Crystal  Case  Functional  Remark  Result
reaction Ir(C2H4)2(acac)* + O* → Ir(C2H4)2* + CH3C(O)2CHC(CH3)O* on Ir(100)  acac: acetylacetonate  rev-vdW-DF2  this method puts whole depositions too far uphill; a bond is so stretched that an adsorbate may be little more than its pieces  reaction energy with each species adsorbed separately -0.84 eV
reaction Ti(CH3)2Cp2* → Ti(cyclo[CCHCHCHCH])(CH3)2(Cp)* + H* on Si/Ti-terminated Ti5Si3(0001)  -  rev-vdW-DF2  this method puts whole depositions too far uphill; the program warned about an electronic state; an adsorbate's ring lies on the surface, and has nearly left its metal  reaction energy with each species adsorbed separately -1.57 eV
bare GaAs(110)  etch step *AsH2 + *AsH → *As + AsH3(g) (AsH3 forming from AsH2 and a neighbouring AsH; once the site has reacted with 3 HBr), 1.35 nm² cell  r²SCAN+rVV10  not checked against measurements; the initial surface may have a lower form; the product's form varies between like surfaces  reaction energy (products separated) 1.40 eV; energy of reaction to the adsorbed products, before desorption 0.37 eV
hydrogen transfer from C₂H₆* to the Sc/Si-terminated ScSi(010) surface (c < a < b axis convention) to give C₂H₅* and H*  -  RPBE//rev-vdW-DF2  not checked against measurements  reaction energy with each species adsorbed separately 0.16 eV
a-SiO₂ (1 OH per 6 Si, Si₃₆O₇₅H₆ supercell)  reaction Si-O + H2S → Si-SH + H-O of one molecule with one Si-O bond, minimum over the sampled bonds of this type  r²SCAN+rVV10  this method missed its lab check on reaction energies; the glass is a bond-switching model  ΔE_rxn (vs. free molecule + empty glass, negative = favourable) 0.14 eV
reaction MoH2Cp2* + O* → MoH2(Cp)* + cyclo[CH(O)CHCHCHCH]* on Mo(111)  -  r²SCAN+rVV10//rev-vdW-DF2  this method puts whole depositions too far uphill; an adsorbate's ring lies on the surface, and has nearly left its metal  reaction energy with each species adsorbed separately 0.94 eV
hydroxylated α-cristobalite SiO₂(101) (single silanols, 4.9 OH/nm²)  reaction In-O-H* + TiCl4 → In-O-TiCl3* + HCl (next cycle's ligand exchange; following O-H* + InMe3 → O-InMe2* + CH4 and then O-InMe2* + H2O → O-InMe(OH)* + CH4 and then O-InMe(OH)* + H2O → O-In(OH)2* + CH4; the grafted In is bonded to one O and one OH of the surface), cell area 1.63 nm²  r²SCAN+rVV10  not checked against measurements; other bonds change too; the starting surface has a lower form  reaction energy from separated reactants to separated products -0.46 eV; ΔE (separated reactants → adsorbed products, before desorption) -0.79 eV; volatile by-product desorption energy 0.33 eV
bond scission step AlH(CH₃)₂* → Al(CH₃)₂* + H* on the Al/Ir-terminated (110) facet of IrAl at an initial coverage of 7.8 Cl* per nm²  supercell area of 1.02 nm²  RPBE//rev-vdW-DF2  this method puts whole depositions too far uphill; an adsorbed state may be short-lived; it may split as it lands  reaction energy with each species adsorbed separately -0.86 eV
H-terminated Ge(110) except at the reaction site  reaction SiCl3* + H* → SiCl2* + HCl(g) (elimination from an adsorbed fragment; the group's Cl leaves with the other site's H) at two bonded surface atoms (Ge-SiCl3 and Ge-H), 1.36 nm² supercell  RPBE//r²SCAN+rVV10  not checked against measurements; a state with two lone dangling bonds may have a lower, spin-polarized form; other bonds change too  E_rxn to fully separated products 1.77 eV; reaction energy, final state = products on the surface before desorption 1.63 eV; energy of desorption of the gaseous product 0.13 eV
hydrogenated amorphous silicon carbonitride (SiCN:H) with 21% H (modelled as Si46N32C26H28)  reaction Si-H + HCl → Si-Cl + H2 of one molecule with one Si-H bond, mean over 3 typical bonds  r²SCAN+rVV10  this method missed its lab check on reaction energies; the glass is a bond-switching model; this glass's gap and easiest reactions may be those of defects; many such bonds gave no path  energy change on reaction (starting from the free gas and the empty glass, by-product lost to the gas phase, negative if energetically favoured) -0.93 eV
reaction Al(hfac)(CH3)* → Al(hfac)* + CH3* on Al/Cu-terminated θ-CuAl2(101)  hfac: hexafluoroacetylacetonate  rev-vdW-DF2  this method puts whole depositions too far uphill  reaction energy with each species adsorbed separately 0.58 eV
reaction MoCp2* → Mo(Cp)* + (Cp)* on Si-terminated Mo5Si3(110)  -  rev-vdW-DF2  this method puts whole depositions too far uphill  reaction energy with each species adsorbed separately -0.50 eV